Simulation summary

crystal  case  theory  remark  mean reaction energy of the molecules added between 3.3 and 3.9 per nm² [eV]  mean reaction energy of the molecules added between 3.9 and 4.6 per nm² [eV]
Mo (110), bare  inhibitor layer of isopropanol (bound by iPrOH → C3H7O* + ½ H2), 1.54 nm² cell  r2SCAN+rVV10  this method missed its lab check on layers' densities and losses; the full layer's count is a toss-up  -1.63  -0.82